Simulation summary

PBEsol+D3(BJ) run on RbKAgP (#40) (remark: doubtful: it includes the strain energy of another functional's geometry) finished: formation energy = -0.31 eV atom⁻¹
r2SCAN+rVV10 run on MnPtSe2S2 (#10), 4/4 SL finished: formation energy = -0.59 eV atom⁻¹
optPBE-vdW run on NbCrB3 (Amm2), 1 + 1 superlattice finished: DOS within ~0.4 eV of E_F = 0.472 states/eV per atom, spin polarization near the Fermi level = 8.56 %, maximum local spin moment = 1.194 μB
PBEsol run on Zr4CoIr (#97) finished: mean atomic volume = 18.7 Å³/atom
PBEsol run on Co4LiGaGe2 (#123), 1/1 SL finished: mean atomic volume = 11.1 Å³/atom
HISS run on AgAuCu2Co2Sn2 (Pmmm), 1 + 1 superlattice finished: mean atomic volume = 14.7 Å³/atom
SCAN+rVV10 run on CoCu2 (#63) (remark: doubtful: it includes the strain energy of another functional's geometry) finished: formation energy = 0.11 eV atom⁻¹
HSE06 run on SnPbMg2Se2Te2 (#156), 1/1 SL finished: formation energy = -0.75 eV atom⁻¹
PBEsol run on Be4CoAl (#216) finished: formation energy = -0.36 eV atom⁻¹
v2-sregTM run on FePtNi (P-6m2) finished: DOS within ~0.4 eV of E_F = 0.784 states/eV per atom, spin polarization near the Fermi level = -52.05 %, maximum local spin moment = 2.890 μB
PBEsol run on KTiO3 (#12) finished: B_0 = 111 GPa
r²SCAN run on Cd3Hg3S4Se2 (#1), 1/1 SL finished: photon energy at which the absorption coefficient reaches 10 μm⁻¹ = 2.016 eV, R at 589 nm = 23.61 %, refractive index at 589 nm = 2.783, refractive index at 193 nm = 1.876, optical extinction coefficient at a wavelength of 193 nm = 1.718